First-principles data

* Y₄CSn₂ (I4/mmm, #139), neutral vacancy on the C sublattice, 35-atom cell, chemical potentials of the pure elements: HSE (remark: doubtful: it includes the strain energy of another functional's geometry) E_f 1.60 eV
* GaAl₄P₄As (010) surface (Cm, #8), thickness t = 3.9 Å: r2SCAN+D4 calculated energy gap 2.47 eV
* Ra₂YMoO₆ (Fm3̄m, #225), neutral interstitial H, 30-site supercell: GGA-PBEsol density of states within about 0.4 eV of the Fermi energy 0.315 states/eV per atom
* Zr₂Sn (P6₃/mmc, #194): r2SCAN+SOC density of states within about 0.4 eV of the Fermi energy 0.564 states/eV per atom